BaLiTeI in P3̄m1 / r2SCAN+rVV10 / atomic volume: 38.5 A^3/atom
ordered Mg₀.₇₅Cd₀.₂₅O in Cmmm / r²SCAN / formation energy per atom: -2.48 eV/atom
Re₂Nb₃N₆ in P6̄m2 / r²SCAN / atomic volume: 10.3 A^3/atom
iron aluminate (FeAl₂O₄) in I4₁/amd / r2SCAN+U / calculated density: 4.26 g/cm³ / signed distance to the hull of all other phases (positive above): -8 meV atom⁻¹ [measured: FeAl2O4 (hercynite, Fd-3m): density 4.265 g/cm³ (X-ray density)]
Sr32Mg16AlP31 in Cm / LAK / calculated density: 3.17 g/cm³ / signed distance to the hull of all other phases (positive above): 22 meV atom⁻¹
AgTa₅ in C2/m / r²SCAN / net magnetization: 0.00 μB per atom
LiCu2P in P63/mmc / rev-vdW-DF2 / calculated density: 5.32 g/cm³ / signed distance to the hull of all other phases (positive above): 119 meV atom⁻¹ / N(E_F): 0.04 per eV per atom
SnBeP₂ in I4̄2d / HSE06 / atomic volume: 19.7 A^3/atom
Sc₂CsSi₂Te₂ in P3̄m1, (011̄1)-oriented surface / r²SCAN / work function: 4.05 eV
triclinic W₂La₂O₉, (100)-oriented surface / the study of adsorption in HSE06 (starting from r2SCAN's structures) / E_ads of OH (HSE06): 2.46 eV
Rh₆Mn₄O₁₉ in P1̄ / r²SCAN / modulus of rigidity (G): 111 GPa / modulus of elasticity: 286 GPa
Ta₂Ti₇O₇N₂ in Amm2 / r²SCAN / calculated band-gap energy: 0.00 eV
AcI3 in P21/m / Slack's formula on r2SCAN+rVV10's elastic constants / Slack-model lattice thermal conductivity κ_L at room temperature: 0.4 W/m·K
ZrNi4Si2 in P42/mnm / r²SCAN / modulus of rigidity (G): 92 GPa / modulus of elasticity: 238 GPa
Li2GdSiO3N in Cm / r²SCAN (remark: the magnetic order is undecided) / max. atomic moment: 6.87 μ_B / magnetisation μ_0M: 0.00 T / energetic preference for ferromagnetism over the lowest-lying alternative ordering: 0.0 meV per magnetic atom
Al₂Zn₄AgLiO₈ in P2₁/c / r²SCAN / modulus of rigidity (G): 42 GPa / modulus of elasticity: 115 GPa